First-principles data

HSE06 gives a-InGaZnO (In:Ga:Zn = 2:3:1) with one O atom replaced by F (4-fold O site, pre-defect distances 1.94/2.06 Å to Ga and 2.23/2.37 Å to In) (remark: a learned potential made the glass; not checked against measurements; one site in one model) a Fermi level, counted upwards from the conduction band minimum, at which the ion takes two electrons and parts into a neutral O vacancy and a distant ion (charge +1) of 0.84 eV.
DD-PBE0 predicts that one F atom replacing one O atom in amorphous In-Ga oxide (In:Ga atomic ratio 1:2) (O site originally coordinated by two Ga at 1.84 and 1.88 Å and one In at 2.17 Å) (remark: a learned potential made the glass; not checked against measurements; one site in one model) has a Fermi level, counted upwards from the conduction band minimum, at which the ion takes two electrons and parts into a neutral O vacancy and a distant ion (charge +1) of 0.03 eV.
DD-PBE0 predicts that one Cl atom replacing one O atom in amorphous In-Zn oxide (In:Zn atomic ratio 1:3) (O site originally coordinated by three In (2.08, 2.11, 2.35 Å) and one Zn (2.15 Å)) (remark: a learned potential made the glass; not checked against measurements; one site in one model; includes a lasting rearrangement of the glass) has a Fermi level, counted upwards from the conduction band minimum, at which the ion takes two electrons and parts into a neutral O vacancy and a distant ion (charge +1) of 0.05 eV.
HSE06 (relaxed in HSE06) gives F on O's site in amorphous Ga-Zn oxide (Ga:Zn = 1:5) (at an O site originally bonded to Zn at 1.90 Å, Zn at 1.95 Å, Zn at 1.99 Å, Zn at 2.06 Å) (remark: a learned potential made the glass; not checked against measurements; one site in one model) a Fermi level, counted upwards from the conduction band minimum, at which the ion takes two electrons and parts into a neutral O vacancy and a distant ion (charge +1) of 0.14 eV.
HSE06 (relaxed in HSE06) predicts that F on O's site in amorphous InGaZnO4 (at an O site originally bonded to Ga at 1.92 Å, Zn at 1.94 Å, Zn at 1.99 Å, Zn at 2.06 Å) (remark: a learned potential made the glass; not checked against measurements; one site in one model) has a Fermi level, counted upwards from the conduction band minimum, at which the ion takes two electrons and parts into a neutral O vacancy and a distant ion (charge +1) of 0.63 eV.
r2SCAN gives one Cl atom replacing one O atom in amorphous In-Zn oxide (In:Zn atomic ratio 1:1) (at an O site with original In–O bond lengths of 2.10, 2.14, 2.17 and 2.18 Å) (remark: a learned potential made the glass; not checked against measurements; one site in one model) a Fermi level, counted upwards from the conduction band minimum, at which the ion takes two electrons and parts into a neutral O vacancy and a distant ion (charge +1) of 0.68 eV.
r2SCAN gives a-InGaZnO (In:Ga:Zn = 1:3:6) with one O atom replaced by Cl (O site, d(O–In) = 2.12, 2.29, 2.41 Å and d(O–Zn) = 2.15 Å in the defect-free structure) (remark: a learned potential made the glass; not checked against measurements; one site in one model; includes a lasting rearrangement of the glass) a Fermi level, counted upwards from the conduction band minimum, at which the ion takes two electrons and parts into a neutral O vacancy and a distant ion (charge +1) of 0.92 eV.
HSE06 (relaxed in HSE06) predicts that a-InGaZnO (In:Ga:Zn = 1:3:2) with one O atom replaced by F (O site, original bond lengths 1.85 Å (Ga), 2.09 Å (In), 2.09 Å (In)) (remark: a learned potential made the glass; not checked against measurements; one site in one model) has a Fermi level, counted upwards from the conduction band minimum, at which the ion takes two electrons and parts into a neutral O vacancy and a distant ion (charge +1) of 0.19 eV.